DFT (r2SCAN) run on AlCa (Cmcm, orthorhombic) finished: magnetic moment = 0.00 μB/atom
DFT (r2SCAN) run on Rh₃La₄ (I4̄3d, cubic) finished: magnetic moment = 0.00 μB/atom
r²SCAN+rVV10 run on AgSrTeF (P4/nmm) finished: magnetic moment = 0.00 μB/atom
DFT (r2SCAN) run on Pt3AgGaGe (P-6m2) finished: magnetic moment = 0.00 μB/atom
DFT (r2SCAN) run on ZrTa3H4 (P2/m) finished: magnetic moment = 0.00 μB/atom
DFT (r2SCAN) run on SnKAs (P6₃mc, hexagonal) finished: magnetic moment = 0.00 μB/atom
DFT (r2SCAN) run on Al₆YLi (Fm3̄m, cubic) finished: magnetic moment = 0.00 μB/atom
DFT (r2SCAN) run on TiGeO3 (R-3) finished: magnetic moment = 0.00 μB/atom
r²SCAN+rVV10 run on LuSe₃ (Cmcm, orthorhombic) finished: magnetic moment = 0.00 μB/atom
r²SCAN+rVV10 run on CoKO₂ (R3̄m, rhombohedral) finished: magnetic moment = 0.00 μB/atom
r²SCAN+rVV10 run on SrWP2 (P31m) finished: magnetic moment = 0.00 μB/atom
DFT (r2SCAN) run on NiBaKGe (Cmcm, orthorhombic) (remark: the magnetic order is undecided) finished: magnetic moment = 0.06 μB/atom
r²SCAN+rVV10 run on YbTe2 (P4/nmm) (remark: the magnetic order is undecided) finished: magnetic moment = 0.00 μB/atom
r²SCAN+U run on MnF₂ (P4₂/nmc, tetragonal) finished: magnetic moment = 0.00 μB/atom
DFT-PBEsol run on Pd4SiP (P4/mmm) finished: magnetic moment = 0.00 μB/atom
r²SCAN+rVV10 run on KInZrBr6 (R3) finished: magnetic moment = 0.00 μB/atom
r²SCAN+D4 run on CuAlBr4 (P-42c) finished: magnetic moment = 0.00 μB/atom
r²SCAN+D4 run on WO₃ (P6mm, hexagonal) finished: magnetic moment = 0.00 μB/atom
DFT (r2SCAN) run on NbCa₃LiN₄ (I4₁/a, tetragonal) finished: magnetic moment = 0.00 μB/atom
DFT (r2SCAN) run on KGeCl₃ (R3c, rhombohedral) finished: magnetic moment = 0.00 μB/atom
DFT (r2SCAN) run on CsI2Br (R3m) finished: magnetic moment = 0.00 μB/atom
DFT-PBEsol run on NbTiInN₄ (Ima2, orthorhombic) finished: magnetic moment = 0.00 μB/atom
DFT (r2SCAN) run on TiURb₂O₆ (P4/nmm, tetragonal) finished: magnetic moment = 0.00 μB/atom
DFT (r2SCAN) run on Ba2Sn2TeS3 (P1) finished: magnetic moment = 0.00 μB/atom